Computed values

Compound & Symmetry & System & Theory & Remark & CBM depth below vacuum [eV] & observed \\
\hline
galena (PbS) & Fm-3m & (001) surface, 6.0 Å film & AM05 & - & 2.81 & PbS (Fm-3m): electron affinity 4.6 eV (300 K) \\
ScAlN2 & R-3m & (11-20) surface, 4.5 Å film & LDA & - & 3.74 & - \\
InGa$_2$Al$_3$Te$_6$ & - & neutral Te-site vacancy (next to 3 Al) in a sheet, 36-atom cell & r²SCAN & doubtful & 4.30 & - \\
InGaMgO$_4$ (11-20) & R3m, no. 160 & 5.0 Å film & LDA & - & 4.44 & - \\
InGaS$_3$ (10-10) & R32, no. 155 & 7.4 Å film & PBE & - & 4.94 & - \\
AlBAs$_2$ (11-20) & R3m, no. 160 & 5.5 Å film & LAK & - & 3.66 & - \\
TiO$_2$ (titanium(IV) oxide) & P6$_2$22, no. 180 & (11-20) facet, 6.7 Å film & HSE06 & - & 3.64 & TiO2 (phase not stated): electron affinity 4.1 eV \\
InS (indium(II) sulfide) & C2/m, no. 12 & ultrathin sheet, 2 layers & PBEsol+D3(BJ) & - & 3.98 & - \\
LiMnAsO$_4$ (lithium manganese arsenate) & I-4, no. 82 & (100) facet, 7.5 Å film & PBE & - & 4.46 & - \\
Bi2PCl2I & Pmn21 & sheet, 2 layers & LDA & - & 4.36 & - \\
pyrite-type ruthenium ditelluride (001) & - & 12.8 Å film & PBEsol & - & 4.66 & - \\
TiSi$_3$C$_4$ (11-20) & P3m1, no. 156 & 7.8 Å film & LDA & - & 4.22 & - \\